Calculated properties

| compound | symmetry | case | functional | remark | result |
|---|---|---|---|---|---|
| beta-Ga₂O₃ | C2/m | nearest-neighbor C_O–Si_Ga pair, charge 0, spin 1/2, on the Ga site with 4 O at a mean 1.84 Å and the O site with 3 Ga at a mean 1.87 Å, about C1 symmetry, nucleus: Ga with 3 O at 1.86 to 1.91 Å and 1 C at 1.89 Å, 1.89 Å from the atom with the most spin | DD-PBE0 on HSE06 geometries | - | e²qQ/h for ⁶⁹Ga -43.0 MHz; Voronoi atomic spin population ρ 0.010 electrons |
| Ga/Y co-doped rocksalt AlN with 12.5% Ga and 12.5% Y on the cation sites | - | zero stress, one Al₃₆Ga₆Y₆N₄₈ special quasirandom structure (SQS) | HSE06 on r2SCAN+rVV10 geometries | the same calculation in r2SCAN+rVV10 missed its lab check | ΔE vs. wurtzite (B4) 393.4 meV per formula unit |
| clean (101̄0) facet of AlN | - | ordered monolayer of the carboxylic acid C13H26O2 (R-COOH → RCOO* + H*, R = dodecyl, H* on a surface anion) | optB88-vdW on rev-vdW-DF2 geometries | this kind of calculation missed its lab check | molecular areal density of lowest energy per molecule (candidates 2.59, 3.24 and 4.32) 3.24 molecules/nm² |
| α-cristobalite SiO2(101) with 4.9 single silanols per nm² | - | band of the C-C stretch of CH3 bonded to C (the 3rd highest in wavenumber of 3 such; 2 modes per cell) at the reacting site after the step O-H* + Mo(NtBu)2(NMe2)2 → O-Mo(NtBu)2(NMe2)* + HNMe2, 1.6 nm² cell | DFT-PBEsol | such values missed their lab check in r2SCAN+rVV10; the product may have lower forms | intensity-weighted band center in the harmonic approximation 803 cm-1 |
| the product complex of the gas-phase ligand exchange Ti(CH3)3F + Al(CH3)3 → Ti(CH3)4 + Al(CH3)2F | - | singlet | PBE0-D3(BJ)//ωB97X-D3(BJ) | not checked against measurements | relative enthalpy ΔH at 298 K (isolated reactants taken as zero) -56.2 kJ/mol |
| dissociation of adsorbed SiH₃Cl into SiH₃* and Cl* on the Ni/Si-terminated (111) surface of NiSi at a Cl precoverage of 6.9 nm⁻² | - | surface cell area 1.16 nm² | rev-vdW-DF2 | this method missed its lab check on clean surfaces' barriers; the layer rearranges into a higher form than its reference, and a lower one may exist; the surface itself rearranges; DFT didn't follow the whole path | reverse reaction barrier with respect to separately adsorbed products 1.60 eV |
| gallium nitride (GaN) | - | nearest-neighbor Fe_Ga–Beᵢ pair, charge 0, Cs symmetry, local vibrational mode: the highest of 4 found about its light atoms | HSE06 at r2SCAN's lattice | - | ν_harm 1004 cm-1 |
| indium gallium zinc oxide (InGaZnO₄) | P2/m | nearest-neighbor Ga_Zn–Zn_Ga pair, no cation disorder, net spin moment 1 μB in charge state +1 and 0 μB in charge state 0, charge state +1 being a metastable configuration | DD-r2SCAN | - | trap level Et − Ev (1+/0) 0.78 eV; trap depth Ec − Et (1+/0) 3.30 eV |
| decomposition of surface-bound MoOF₄ to surface-bound MoOF₃ and F on Mo(110) with 23.2 coadsorbed B atoms per nm² | - | surface cell area 1.12 nm² | RPBE//rev-vdW-DF2 | DFT didn't follow the whole path | forward barrier Ea,fwd, referenced to the adsorbed reactant 0.22 eV; apparent activation barrier, referenced to the gas-phase reactant 0.27 eV |
| clean silicon (001) surface with a 2×1 reconstruction | - | reaction Bi (adatom) + Si (top layer) → Bi (top layer) + Si (adatom) (an adatom's exchange into the top layer), 2.36 nm² surface cell | transition-state theory on HSE06-D3(BJ)//r2SCAN+rVV10 | not checked against measurements; its electronic state is in doubt | log10 of the rate constant in s⁻¹ at 400 °C 4.7; log10 of the rate constant in s⁻¹ at 600 °C 6.6; log10 of the rate constant in s⁻¹ at 800 °C 7.8; log10 of the rate constant in s⁻¹ at 1000 °C 8.7 |
| isolated aluminum adatom on the (111) surface of gold subjected to 3% tensile biaxial strain | - | - | RPBE | the same calculation in r2SCAN+rVV10 missed its lab check on metal adatoms; the adatom is metastable, as it's lower once it enters or rearranges the surface | ΔE_ads from the free atom (negative = exothermic) -3.316 eV |
| CH3OH adsorbed on Ru(0001) precovered with 1.3 cod per nm² | - | 1.59 nm² cell, cod: 1,5-cyclooctadiene | r2SCAN+rVV10//rev-vdW-DF2 | the same calculation in rev-vdW-DF2 missed its lab check on clean surfaces; the clean surface's cell may differ in width | change in adsorption energy relative to the clean surface (positive = weaker binding) 0.17 eV |
| vacant O site in amorphous In–Zn oxide (In:Zn = 2:1) | - | 168-atom supercell, sample 8 | HISS + transition-state theory with r2SCAN prefactors | a learned potential made the glass; not checked against measurements; corrected for the glass's own relaxation | log10 of the diffusion pre-exponential factor D0 in cm²/s, charge state +2, 100 to 400 °C -0.6 |
| gaseous LaPhCl2 | - | name: dichloro(phenyl)lanthanum | binary-encounter-Bethe (BEB) theory on G0W0 levels//ωB97X-D3(BJ) | not checked against measurements | total electron-impact ionization cross section at 10 eV 0.283 Å²; total electron-impact ionization cross section at 12 eV 1.78 Å²; total electron-impact ionization cross section at 15 eV 5.64 Å²; total electron-impact ionization cross section at 20 eV 11.7 Å²; total electron-impact ionization cross section at 30 eV 19.7 Å²; total electron-impact ionization cross section at 50 eV 25.8 Å² |
| amorphous In-Ga-Zn oxide (In:Ga:Zn = 2:3:1) | - | 13 non-hydroxyl O atoms (those within 4 Å of the defect) at interstitial H (charge -1; as a hydroxyl; nearest metals Zn at 2.3 Å, Ga at 2.5 Å, In at 2.7 Å, In at 3.0 Å and Ga at 3.1 Å) | DFT-r2SCAN | not checked against measurements; a learned potential made the glass; it may ionize in a larger cell; metals trap two of the electrons, and in HSE06 such forms are almost never as stable as charge +1; includes a lasting rearrangement of the glass; without the cell's charged background, about 0.2 eV higher per unit of positive charge | average initial-state O 1s core-level binding energy shift relative to the same atoms in the defect-free structure -0.03 eV |
| C | Fd3̄m | decohesion at a (111) layer of interstitial lithium atoms, Li coverage 4.56 atoms nm⁻² or 1 per 4 primitive 1×1 cells, no net cell charge, cleavage through a 1.54 Å interlayer gap, Li on the relaxed free surface after separation | DFT-r2SCAN | may depend on the slab's thickness | work function φ (of the face with Li) 1.08 eV |
| an N vacancy near the interface of pseudomorphic Al0.5Ga0.5N on GaN(0001) | - | 1.0 Å into the Al0.5Ga0.5N from interface 1, the Ga face, (0001), of GaN against Al0.5Ga0.5N, total charge +2, reaction: H in the N vacancy → the vacancy + H on a nearby anion | HSE06 + transition-state theory with a kT/h prefactor | one path at one site in one model; the products have a lower arrangement; not checked against measurements | log10(k_rev/s⁻¹) with zero-point energy correction at 125 °C 4.2; log10(k_rev/s⁻¹) with zero-point energy correction at 400 °C 8.0 |
| Ag_2 cluster on β-Si₃N₄(101̄0) with 4.5 NH₂ and 4.5 NH groups per nm² | - | minimum-energy configuration found, non-reacted with the surface | rev-vdW-DF2 | the same calculation in r2SCAN+rVV10 missed its lab check; may include a change of the surface itself | Eb/n relative to isolated adatoms (positive = attractive) 1.09 eV; E_detach (one atom to an isolated adatom) 2.18 eV; E/atom above the bulk metal 1.13 eV; cohesive energy per atom of the adsorbed cluster, including its bonding to the surface, vs. free atoms (positive = bound) 1.63 eV |
| monoclinic ZrO2 | P21/c | Ge on Zr's site next to Si on Zr's site, charge 0 | DFT-r2SCAN | such values missed their lab check | initial-state chemical shift of the oxygen 1s binding energy, referenced to the perfect lattice, for the atom with the higher value of 2 distinct kinds lying 2.9 Å from the centre of the defect 0.42 eV; initial-state O 1s BE shift vs. pristine bulk (one atom, 3.2 Å from defect center) -0.42 eV; initial-state ΔEB(O 1s), defective minus perfect crystal, for a single atom 3.5 Å from the defect centre (lower signed value of 2 site types there) -0.65 eV; initial-state chemical shift of the oxygen 1s binding energy, referenced to the perfect lattice, for the atom with the higher value of 2 distinct kinds lying 3.5 Å from the centre of the defect 0.49 eV; initial-state O 1s BE shift vs. pristine bulk (one atom, 3.7 Å from defect center) 0.43 eV; initial-state O 1s BE shift vs. pristine bulk (one atom, 4.3 Å from defect center) -0.67 eV |
| amorphous Ga-Zn oxide (Ga:Zn = 1:5) | - | Zn atom (bonded to 3 O; 3.45 Å from the defect) at an O vacancy holding one H (charge -1; as H on metal; the missing O was bonded to 4 Zn; nearest metals Zn at 1.6 Å, Zn at 1.8 Å, Zn at 2.1 Å, Zn at 2.3 Å and Zn at 3.1 Å) | HSE06 on r2SCAN geometries | such values missed their lab check; a learned potential made the glass; it may ionize in a larger cell; metals trap two of the electrons, and in HSE06 such forms are almost never as stable as charge +1 | ⁶⁷Zn quadrupole coupling constant (C_Q) 50.5 MHz |
| amorphous indium zinc oxide with an atomic In:Zn ratio of 5:1 | - | O atom (bonded to 3 In; 2.70 Å from the defect) at an O vacancy (charge +2; the missing O was bonded to 3 In; nearest metals In at 2.3 Å, In at 2.4 Å, In at 2.4 Å, In at 3.2 Å and In at 3.5 Å) | HSE06 on r2SCAN geometries | such values missed their lab check; a learned potential made the glass | C_Q (e²qQ/h) of ¹⁷O -3.03 MHz |
| amorphous oxide with a metal composition of In:Ga:Zn = 3:1:1 | - | O atom (bonded to 3 In and 1 Zn; 2.59 Å from the defect) at an O vacancy holding two H (charge 0; as two H on metals; the missing O was bonded to 4 In; nearest metals In at 2.1 Å, In at 2.2 Å, In at 2.4 Å, In at 2.6 Å and In at 3.8 Å) | LAK on r2SCAN geometries | such values missed their lab check; a learned potential made the glass; the structure isn't a minimum in HSE06 | C_Q (e²qQ/h) of ¹⁷O 2.31 MHz |
| clean W(110) + 4.7 H/nm² | - | recoil ejection of WH from the surface, whole WH group kicked away from the surface along its normal, ligands shared with neighbours included, 10 W-W, 1 W-H and 2 H-W surface bonds, W 1.11 Å below the topmost atom, 0.85 nm² slab cell at 0 K, single trajectory, 11.4 eV recoil | r2SCAN molecular dynamics | - | ΔE_pot(t = 16.19 fs) 1.30 eV; ΔE_pot(t = 31.59 fs) 2.88 eV; ΔE_pot(t = 48.84 fs) 4.45 eV; ΔE_pot(t = 70.84 fs) 6.40 eV; ΔE_pot(t = 95.04 fs) 7.92 eV; ΔE_pot(t = 125.43 fs) 9.13 eV |
| an O vacancy holding one H in amorphous In-W oxide (In:W = 14:1) | - | mean over sites | DFT-HSE06 | a learned potential made the glass; not checked against measurements; the RPA puts such levels lower in energy; single trapped electrons weren't searched, and may be lower in hybrids; some of its traps are shallow in r2SCAN, and may ionise in a larger cell; leaves out sites that trap nothing; at some sites another trap is over 1 eV lower | trap depth Ec − Et (1+/1-) -1.17 eV; position of the +1/-1 charge-state transition below the conduction band bottom, once each charge state has taken any downhill hop -1.25 eV |